DFT (r2SCAN) gives BiC2O6Tl [C2/c] an avg. Bader vol. (Tl) of 29.1 Å3, an avg. Bader vol. (Bi) of 17.7 Å3, an avg. Bader vol. (C) of 3.2 Å3 and an avg. Bader vol. (O) of 15.4 Å3.

DFT (r2SCAN) predicts that Rh2ZrAl [Fm-3m] has an avg. Bader vol. (Rh) of 21.0 Å3, an avg. Bader vol. (Zr) of 12.1 Å3 and an avg. Bader vol. (Al) of 8.2 Å3.

DFT (r2SCAN) gives ScAu2In [P4/mmm] an avg. Bader vol. (Sc) of 10.5 Å3, an avg. Bader vol. (Au) of 24.5 Å3 and an avg. Bader vol. (In) of 19.4 Å3.

DFT (r2SCAN) predicts that Al4Ba2In3Mg [P-4m2] has an avg. Bader vol. (Ba) of 28.4 Å3, an avg. Bader vol. (Mg) of 9.1 Å3, an avg. Bader vol. (In) of 33.5 Å3 and an avg. Bader vol. (Al) of 24.8 Å3.

r2SCAN+rVV10 gives LaYTeS [R3m] an avg. Bader vol. (La) of 23.3 Å3, an avg. Bader vol. (Y) of 17.6 Å3, an avg. Bader vol. (Te) of 39.1 Å3 and an avg. Bader vol. (S) of 28.1 Å3.

DFT (r2SCAN) predicts that AlSc2Zn2 [Immm] has an avg. Bader vol. (Sc) of 13.0 Å3, an avg. Bader vol. (Zn) of 24.7 Å3 and an avg. Bader vol. (Al) of 17.3 Å3.

r2SCAN+U+rVV10 predicts that Br8Na3NiTl3 [R-3m] has an avg. Bader vol. (Na) of 9.6 Å3, an avg. Bader vol. (Tl) of 32.3 Å3, an avg. Bader vol. (Ni) of 11.7 Å3 and an avg. Bader vol. (Br) of 38.0 Å3.

r2SCAN+rVV10 predicts that Ag2AuCsTe2 [C2/m] has an avg. Bader vol. (Cs) of 37.8 Å3, an avg. Bader vol. (Ag) of 20.5 Å3, an avg. Bader vol. (Au) of 24.1 Å3 and an avg. Bader vol. (Te) of 37.6 Å3.

DFT (r2SCAN) gives Ba2Ga3GeNi4 [P-4m2] an avg. Bader vol. (Ba) of 26.0 Å3, an avg. Bader vol. (Ni) of 17.7 Å3, an avg. Bader vol. (Ga) of 19.2 Å3 and an avg. Bader vol. (Ge) of 19.4 Å3.

DFT (r2SCAN) predicts that BaCaCoLa2 [P4/mmm] has an avg. Bader vol. (Ba) of 41.2 Å3, an avg. Bader vol. (Ca) of 19.9 Å3, an avg. Bader vol. (La) of 41.4 Å3 and an avg. Bader vol. (Co) of 37.1 Å3.

DFT (r2SCAN) gives TiTaNb2Mo [P21/m] an avg. Bader vol. (Ti) of 11.6 Å3, an avg. Bader vol. (Ta) of 19.2 Å3, an avg. Bader vol. (Nb) of 17.4 Å3 and an avg. Bader vol. (Mo) of 20.6 Å3.

r2SCAN+rVV10 predicts that AuLa5Te4 [I4/m] has an avg. Bader vol. (La) of 24.4 Å3, an avg. Bader vol. (Au) of 40.4 Å3 and an avg. Bader vol. (Te) of 42.0 Å3.

DFT (r2SCAN) predicts that Zn2PtO4 [Imma] has an avg. Bader vol. (Zn) of 9.8 Å3, an avg. Bader vol. (Pt) of 12.4 Å3 and an avg. Bader vol. (O) of 11.5 Å3.

DFT (r2SCAN) predicts that Nb2Pt [P42/mnm] has an avg. Bader vol. (Nb) of 15.0 Å3 and an avg. Bader vol. (Pt) of 20.9 Å3.

DFT (r2SCAN) gives Ca3Ni4Si4 [I-43m] an avg. Bader vol. (Ca) of 13.3 Å3, an avg. Bader vol. (Ni) of 15.6 Å3 and an avg. Bader vol. (Si) of 20.2 Å3.

DFT (r2SCAN) gives Au3Ba8Si43 [R32] an avg. Bader vol. (Ba) of 25.8 Å3, an avg. Bader vol. (Au) of 26.3 Å3 and an avg. Bader vol. (Si) of 19.6 Å3.

r2SCAN+U gives Ag2Cl6CrNa [P21/c] an avg. Bader vol. (Na) of 9.1 Å3, an avg. Bader vol. (Ag) of 20.2 Å3, an avg. Bader vol. (Cr) of 9.2 Å3 and an avg. Bader vol. (Cl) of 26.6 Å3.

DFT (r2SCAN) gives CaIn4Y5 [P4/mmm] an avg. Bader vol. (Ca) of 19.9 Å3, an avg. Bader vol. (Y) of 25.0 Å3 and an avg. Bader vol. (In) of 35.7 Å3.

r2SCAN+rVV10 gives C18H6Br2N2O2 [P21/c] an avg. Bader vol. (C) of 9.4 Å3, an avg. Bader vol. (H) of 6.1 Å3, an avg. Bader vol. (O) of 18.6 Å3, an avg. Bader vol. (N) of 16.9 Å3 and an avg. Bader vol. (Br) of 34.1 Å3.

r2SCAN+rVV10 predicts that AgCa2Sb [P4/mmm] has an avg. Bader vol. (Ca) of 14.8 Å3, an avg. Bader vol. (Ag) of 33.0 Å3 and an avg. Bader vol. (Sb) of 41.8 Å3.

r2SCAN+rVV10 predicts that zirconium phosphite [P-3m1] has an avg. Bader vol. (Zr) of 10.0 Å3, an avg. Bader vol. (H) of 9.3 Å3, an avg. Bader vol. (P) of 3.6 Å3 and an avg. Bader vol. (O) of 16.7 Å3.

DFT (r2SCAN) gives Cr3GeW2 [R-3m] an avg. Bader vol. (W) of 16.7 Å3, an avg. Bader vol. (Cr) of 10.5 Å3 and an avg. Bader vol. (Ge) of 14.3 Å3.

DFT (r2SCAN) gives Ca3Cu4 [Cmcm] an avg. Bader vol. (Ca) of 15.6 Å3 and an avg. Bader vol. (Cu) of 24.9 Å3.

DFT (r2SCAN) gives C5Ni3Y4 [C2/m] an avg. Bader vol. (Y) of 15.2 Å3, an avg. Bader vol. (Ni) of 16.6 Å3 and an avg. Bader vol. (C) of 12.9 Å3.

DFT (r2SCAN) predicts that GaLa2Rh4Sn3 [P-4m2] has an avg. Bader vol. (La) of 22.3 Å3, an avg. Bader vol. (Rh) of 22.2 Å3, an avg. Bader vol. (Ga) of 16.4 Å3 and an avg. Bader vol. (Sn) of 20.6 Å3.

DFT (r2SCAN) gives Al2GaGe2RuSc3 [Amm2] an avg. Bader vol. (Sc) of 11.5 Å3, an avg. Bader vol. (Ru) of 30.4 Å3, an avg. Bader vol. (Ga) of 17.3 Å3, an avg. Bader vol. (Al) of 9.1 Å3 and an avg. Bader vol. (Ge) of 28.0 Å3.

r2SCAN+rVV10 gives CsBr3 [Pnma] an avg. Bader vol. (Cs) of 37.6 Å3 and an avg. Bader vol. (Br) of 37.3 Å3.

DFT (r2SCAN) gives KHgAsO4 [I-4] an avg. Bader vol. (K) of 20.6 Å3, an avg. Bader vol. (Hg) of 23.9 Å3, an avg. Bader vol. (As) of 8.2 Å3 and an avg. Bader vol. (O) of 18.0 Å3.

DFT (r2SCAN) predicts that HNPa2Se2 [Ibam] has an avg. Bader vol. (Pa) of 18.9 Å3, an avg. Bader vol. (N) of 11.6 Å3, an avg. Bader vol. (H) of 7.3 Å3 and an avg. Bader vol. (Se) of 25.6 Å3.

r2SCAN+U+rVV10 predicts that Cl6Cu2HgRb [P-1] has an avg. Bader vol. (Rb) of 27.6 Å3, an avg. Bader vol. (Cu) of 12.4 Å3, an avg. Bader vol. (Hg) of 23.6 Å3 and an avg. Bader vol. (Cl) of 28.3 Å3.

DFT (r2SCAN) predicts that Cu3MoS4 [P-43m] has an avg. Bader vol. (Cu) of 13.7 Å3, an avg. Bader vol. (Mo) of 13.6 Å3 and an avg. Bader vol. (S) of 26.8 Å3.

r2SCAN+rVV10 predicts that Ag2Br2HgTe [Cmc21] has an avg. Bader vol. (Ag) of 22.2 Å3, an avg. Bader vol. (Hg) of 26.0 Å3, an avg. Bader vol. (Te) of 33.6 Å3 and an avg. Bader vol. (Br) of 31.8 Å3.